Calculated properties

Within r²SCANh, monoclinic PtS$_2$Se$_4$SnZr (space group Cm, #8) (remark: doubtful: it includes the strain energy of another functional's geometry) is found to have an E$_{mix}$ (ref. ZrSnPtS$_6$ and ZrSnPtSe$_6$, both Cm) of -0.026 meV/atom.